First-principles data

NaCaNi4In4 (space group P-1, triclinic) was studied in r2SCAN meta-GGA, where its average distance from Ca to its 14 nearest neighbors equals 3.310 Å.

CaMg2Tl4Al2 (space group C2/m, monoclinic) was studied in r2SCAN meta-GGA, where its average distance from Ca to its 14 nearest neighbors equals 3.409 Å and its average distance from Mg to its 14 nearest neighbors equals 3.373 Å.

Within r2SCAN meta-GGA, Ca2MgTl4Al2 (space group C2/m, monoclinic) is found to have an average distance from Ca to its 14 nearest neighbors of 3.452 Å and an average distance from Mg to its 14 nearest neighbors of 3.379 Å.